According to LAK + Landauer transport, the (301)[010] symmetric tilt grain boundary in θ-CuAl2 (remark: the same calculation in r2SCAN missed its lab check on pure metals' clean boundaries; may include another fault beside the boundary) has a RA product of 1.00 fΩ m², a 1 − T̄ (T̄ = mean electron transmission probability) of 48.1 % and a Landauer conductance per unit cross-sectional area of 0.4794 ×10¹⁵ S/m².